Computed values

monoclinic Fe2Li2Cl7 in C2/m by r2SCAN+U+rVV10 => hole mass (at 6° from c) 2.1 m_e, hole mass (at 6° from the normal to the bc plane) 38 m_e
tetragonal AlMn5Nb4 in P4/mmm by r²SCAN => resistivity times mean free path along worst axis 56.5 ×10⁻¹⁶ Ω m², spin polarisation of current 2 %
triclinic C28H32N2O4S4 in P-1 by r2SCAN+rVV10 shifted to the HSE06 gap => refractive index at 589 nm (at 42° from c) 1.73, refractive index at 589 nm (at 31° from a) 1.79, refractive index at 589 nm (at 22° from b) 1.89
hexagonal NbLa3Sb5 in P6_3/mcm by r2SCAN+rVV10 => states at the Fermi level per eV per atom of its element (La 5d) 0.25, states at the Fermi level per eV per atom of its element (La 4f) 0.094, states at the Fermi level per eV per atom of its element (Nb 4d) 1.16, states at the Fermi level per eV per atom of its element (Sb 5s) 0.010, states at the Fermi level per eV per atom of its element (Sb 5p) 0.29
Sc3PdAg2 in P4/mmm by r²SCAN => states at the Fermi level per eV per atom of its element (Sc 3d) 0.86, states at the Fermi level per eV per atom of its element (Pd 4d) 0.19, states at the Fermi level per eV per atom of its element (Ag 4d) 0.073
monoclinic C10H6Cl4O2P2 in P2_1 by r2SCAN+rVV10 => elastic constant (C44) 6.3 GPa, elastic constant (C55) 7.2 GPa, elastic constant (C66) 7.1 GPa, elastic constant (C15) 0.4 GPa, elastic constant (C25) 2.4 GPa, elastic constant (C35) -2.1 GPa
monoclinic YGdBr6 in C2 by r2SCAN+rVV10 => volume 34.9 Å³ per atom
TlNiTcF6 in Imma by r2SCAN+U => nearest neighbours (Ni–F) 1.96 Å, nearest neighbours (Tc–F) 2.00 Å, nearest neighbours (Tl–F) 2.70 Å
triclinic CoFe3V2P6O24 in P1 by HSE06 => computed least direct gap 2.75 eV
trigonal MnBaP2Se8 in P-3 by r2SCAN+rVV10 => elastic constant (C11) 76.8 GPa, elastic constant (C12) 18.5 GPa, elastic constant (C13) 17.9 GPa, elastic constant (C33) 57.4 GPa, elastic constant (C44) 23.1 GPa, elastic constant (C14) 5.2 GPa
MnRuIr4 in Pmmm by r²SCAN => nearest neighbours (Ir–Ir) 2.66 Å, nearest neighbours (Mn–Ir) 2.68 Å, nearest neighbours (Ru–Ir) 2.69 Å
monoclinic SnHPO3 in Cc by r2SCAN+rVV10 => electron mass (at 8° from the normal to the ab plane) 0.97 m_e, electron mass (at 8° from a) 2.6 m_e, electron mass (along b) 7.1 m_e
rhombohedral MoAg6Br12 in R-3 by r2SCAN+rVV10 => site moments (Ag) -0.07 μB, site moments (Mo) 0.88 μB
Zr4NiAg in P4/mcc by r²SCAN (remark: elastically unstable) => elastic constant (C11) 144 GPa, elastic constant (C12) 116 GPa, elastic constant (C13) 89.1 GPa, elastic constant (C33) 151 GPa, elastic constant (C44) 21.0 GPa, elastic constant (C66) -4.3 GPa
Fr2CrH4F10 in P21/c by r2SCAN+U => electrons per atom (filled shells, Cr 3d) 3.7, band centre from the valence band top (filled shells, Cr 3d) -3.18 eV, electrons per atom (filled shells, H 1s) 0.3, band centre from the valence band top (filled shells, H 1s) -6.38 eV, electrons per atom (filled shells, F 2p) 5.6, band centre from the valence band top (filled shells, F 2p) -2.91 eV
triclinic Ba2Mn2TiSi2O13P in P-1 by r2SCAN+U => energy above hull 30 meV/atom, density 4.33 g/cm³
orthorhombic AlGeF5 in Immm by r2SCAN shifted to the HSE06 gap => refractive index at 589 nm (along a) 1.61, refractive index at 589 nm (along b) 1.58, refractive index at 589 nm (along c) 1.57
tetragonal W2La2N5 in P4/mmm by r²SCAN => reflectance (450 nm) 34 %, reflectance (550 nm) 37 %, reflectance (633 nm) 35 %, reflectance (650 nm) 35 %
K2InPuCl8 in P2/m by r2SCAN+rVV10 shifted to the HSE06 gap => refractive index at 589 nm (at 34° from a) 1.61, refractive index at 589 nm (along b) 1.67, refractive index at 589 nm (at 36° from c) 1.68
hexagonal GaAu3Sr in P6_3/mmc by r²SCAN => plasma frequency 4.64 eV, rms Fermi velocity 7.55 ×10⁵ m/s, resistivity times mean free path 19.3 ×10⁻¹⁶ Ω m², lowest plasma frequency 4.59 eV, highest plasma frequency 4.75 eV, resistivity times mean free path along best axis 16.9 ×10⁻¹⁶ Ω m²
LaRuIr2Ga4 in R-3m, 193Ir Mössbauer spectrum by r²SCAN => isomer shift against Ir metal (Ir) -0.37 mm/s
tetragonal SnGaAu2Ba in P4/nmm by r²SCAN => absorption of a small sphere in water (400 to 700 nm) 22 μm²/μm³, absorption of a small sphere in water (700 to 1350 nm) 4.9 μm²/μm³
monoclinic C13H18N2O in P2_1 by r2SCAN+rVV10 shifted to the HSE06 gap => refractive index at long wavelengths 1.70, electronic permittivity 2.89, refractive index at 589 nm 1.73, birefringence at long wavelengths 0.043, birefringence at 589 nm 0.048, Abbe number 35
Sr4PtIn in C2/c by r²SCAN => field gradient Vzz (In) 8.00 ×10²¹ V/m², field gradient's asymmetry (In) 0.59, quadrupole coupling size (In) 149 MHz, highest NQR line (In) 24.2 MHz
orthorhombic Fe14WGe in Cmmm by r²SCAN => volume 12.0 Å³ per atom
monoclinic BiCs in P2_1/c by HSE06 => computed least direct gap 0.71 eV, computed band gap with spin-orbit coupling 0.51 eV, computed least direct gap with spin-orbit coupling 0.56 eV
monoclinic Cs2SiSe2S in C2/m by r2SCAN + SOC => valence spin splitting 0.00 meV, valence spin splitting coefficient α 0.00 eV Å, conduction spin splitting 0.00 meV, conduction spin splitting coefficient α 0.00 eV Å
rhombohedral Fe2Gd5B6 in R-3m by r²SCAN => field gradient Vzz (Fe) 0.07 ×10²¹ V/m², field gradient's asymmetry (Fe) 0.00, field gradient Vzz (B) 0.39 ×10²¹ V/m², field gradient's asymmetry (B) 0.48, quadrupole coupling size (B) 0.386 MHz, highest NQR line (B) 0.200 MHz
LiGd2RhO6 in P21/c by r²SCAN => states at the Fermi level per eV per atom of its element (Gd 5d) 0.038, states at the Fermi level per eV per atom of its element (Gd 4f) 0.010, states at the Fermi level per eV per atom of its element (Rh 4d) 0.92, states at the Fermi level per eV per atom of its element (O 2p) 0.14
rhombohedral ZnK2Rb2P2 in R-3m by r2SCAN+rVV10 => electron density of states mass 0.30 m_e, effective density of conduction states at 300 K 4e+18 per cm³, distance to the next conduction band 1.72 eV, hole mass 2.6 m_e, hole density of states mass 5.6 m_e, effective density of valence states at 300 K 3.3e+20 per cm³
trigonal GaNbTaC in P-3m1 by r²SCAN => shear modulus 117 GPa, Young's modulus 294 GPa, Poisson ratio 0.25, density 10.3 g/cm³, hydrostatic bulk modulus 200 GPa, universal anisotropy index 0.30
monoclinic Ga3Au8Ba3 in C2/m by r²SCAN => nearest neighbours (Au–Ga) 2.53 Å, nearest neighbours (Ba–Au) 3.18 Å